First-principles data

AuInTe2(001) [I-42m, No. 121], film thickness 6.9 Å by r²SCAN+SOC => CBM depth below vacuum 4.1 eV
MgPt3 [Pm-3m, No. 221], neutral platinum-on-magnesium antisite, 32-site supercell by HSEsol => DOS within ~0.4 eV of E_F 0.657 states/eV per atom